Simulation summary

[hybrid DFT (HSE06)] GaP, vacant Ga site neighboring S at the P position, global-minimum configuration found for each charge state (remark: the spin is unsure; it may have changed its form; not checked against measurements): defect level (0/-1) above Ev with -2% biaxial strain in the (001) plane, in the energetically preferred orientation = 0.409 eV